Within r2SCAN, a (100)-oriented Zr$_2$N surface (Fd-3m) is found to have an electron work function of 3.4 eV.
a (101)-oriented Al$_3$Co$_7$ surface (C2/m) was studied in r2SCAN, where its electron work function equals 4.8 eV.
a (001)-oriented Au$_2$Ag$_2$Ta$_3$ surface (I4/mmm) was studied in r2SCAN, where its electron work function equals 3.6 eV.
The (010) surface of AcCu3 (Pnma) was studied in r²SCAN+rVV10, where its electron work function equals 3.6 eV.
a (107)-oriented Pd$_3$Lu$_4$ surface (I4/mmm) was studied in r2SCAN, where its electron work function equals 3.4 eV.
Within r2SCAN, a (102)-oriented La$_2$BC surface (P2$_1$/m) is found to have an electron work function of 2.7 eV.
Within r2SCAN, the (10-11) surface of CoNi2 (P63/mmc) is found to have an electron work function of 4.8 eV.
Within r²SCAN+rVV10, a (001)-oriented Cu$_2$CsSb surface (C2/m) is found to have an electron work function of 2.4 eV.
a (10-1)-oriented Bi$_4$Pd$_3$ surface (C2/m) was studied in r2SCAN, where its electron work function equals 4.2 eV.
Within r²SCAN+D4, the (0001) surface of Ti15S28 (P312) is found to have an electron work function of 5.7 eV.
The (10-10) surface of Hf5BSb3 (P63/mcm) was studied in r2SCAN, where its electron work function equals 4.1 eV.
a (001)-oriented Bi$_4$RhNi surface (P2$_1$/c) (spin polarization neglected) was studied in r²SCAN+rVV10, where its electron work function equals 4.4 eV.
a (021)-oriented V$_3$C surface (Cmcm) was studied in r2SCAN, where its electron work function equals 4.3 eV.
a (100)-oriented Ir$_5$Si$_4$ surface (P-1) was studied in r2SCAN, where its electron work function equals 5.0 eV.
Within r2SCAN, a (101)-oriented WTiB$_3$ surface (Cmcm) is found to have an electron work function of 4.5 eV.
Within r2SCAN, a (102)-oriented Pd$_3$Fe surface (P4/mmm) is found to have an electron work function of 4.9 eV.
The (001) surface of KIr2B2 (I4/mmm) was studied in r²SCAN+rVV10, where its electron work function equals 1.5 eV.
Within r2SCAN, the (100) surface of NiGaGe (F-43m) (no spin) is found to have an electron work function of 4.5 eV.
Within r2SCAN, the (101) surface of WCoNi2 (I4/mmm) is found to have an electron work function of 4.5 eV.
a (112)-oriented CoFe$_3$Sc$_2$ surface (Cmcm) was studied in r2SCAN, where its electron work function equals 3.4 eV.
Within r2SCAN, a (001)-oriented Ac$_3$GeSe$_2$ surface (Immm) is found to have an electron work function of 2.2 eV.
a (104)-oriented Pd$_3$Hf$_5$ surface (P4/mmm) was studied in r2SCAN, where its electron work function equals 4.0 eV.
a (001)-oriented Au$_5$Ca$_6$Sb surface (Immm) was studied in r2SCAN, where its electron work function equals 2.8 eV.
a (100)-oriented Al$_5$Ti$_3$ surface (C2/m) was studied in r2SCAN, where its electron work function equals 4.4 eV.